Compound & System & Method & Remark & Domain-wall motion barrier without the defect, for the same wall area [eV] \\
\hline
aluminum on the hafnium sublattice at the 90-degree head-to-tail (011) domain wall in Pca21-phase HfO2 & twin with axes permuted to (a,c,b), O remaining in its tetrahedral cation cage as the wall advances, one defect of charge -1 per 74 Å² of wall, located at (0, 0, 0) in the nonpolar parent cell & PBEsol on r2SCAN+rVV10 geometries & not checked against measurements & 0.079 \\
proton bound to O at the 180° domain wall on (100) in tetragonal PbTiO3 & a, b lattice-matched to SrTiO3, defect charge +1 e, position (0.5, 0, 0.5) in fractions of the non-polar parent unit cell, 1 defect/65 Å² of domain wall, wall constrained to stay flat while moving & LDA on r2SCAN+rVV10 geometries & not checked against measurements; may not be converged with the cell's length & 0.360 \\
La_Hf–V_O complex at the 180° (010) domain wall in orthorhombic Pca2_1 Hf0.5Zr0.5O2 & X2^- mode changes sign across the DW, polar layers unshifted (locally Pbca), [001] layered cation ordering, q = +1, pair at (0, 0, 0) and (0.25, -0.25, -0.25) in the nonpolar reference cell, O_3c site, 1 pair/53 Å² of DW, DW motion by O shifts across the cation plane & PBEsol on r2SCAN+rVV10 geometries & not checked against measurements & 0.729 \\
Y in place of Zr paired with a vacancy of O at the 180° domain wall on (100) in polar orthorhombic (Pca21) ZrO2 & with the tetragonal pattern reversed and the polar layers in register, charge +1, defect at (0, 0, 0) and (0.25, -0.25, 0.25) of the non-polar parent's cell, 3-fold O site, one defect per 51 Å² of wall, wall moving with oxygen crossing the cation plane & r2SCAN+rVV10 & not checked against measurements & 0.077 \\
O on the N site at the 180° domain boundary on the (10-10) plane in wurtzite AlN & zigzag polarity inversion boundary (IDB*), -2% biaxial strain normal to [0001], defect charge +1 e, one defect for every 92 Å² of boundary, boundary forced to advance as a plane & PBEsol on r2SCAN+rVV10 geometries & not checked against measurements & 3.561 \\
interstitial proton attached to O at the 180° domain wall lying in the (010) plane of the polar o-phase (Pca2₁) of Hf0.5Zr0.5O2 & wall propagation by O passage through the cation plane, tetragonal mode flipped with zero polar-layer shift (local Pbca stacking), (001)-layered cations, defect charge +1, 3-fold O site at (0.25, 0.75, 0.25) of the nonpolar prototype cell, areal defect density 1/(53 Å²) & PBEsol on r2SCAN+rVV10 geometries & not checked against measurements & 0.729 \\
a proton bound to O at the 180° domain wall on (100) in polar orthorhombic (Pca21) ZrO2 & with the tetragonal pattern reversed and the polar layers in register, charge +1, defect at (0.25, 0.25, 0.25) of the non-polar parent's cell, 4-fold O site, one defect per 51 Å² of wall, wall moving with oxygen crossing the cation plane & LDA on r2SCAN+rVV10 geometries & not checked against measurements & 0.103 \\
substitutional Si_Hf defect at the (100) 180° domain wall of Pca2_1 Hf0.5Zr0.5O2 & same tetragonal pattern in both domains, no polar-layer offset, cation species alternating by plane along [001], defect charge 0, site (0, 0, 0) of the nonpolar parent cell, wall area per defect 51 Å², wall moving by the shift-inside path (O stays within its cation tetrahedron) & PBEsol on r2SCAN+rVV10 geometries & not checked against measurements; depends on the cell's width & 0.294 \\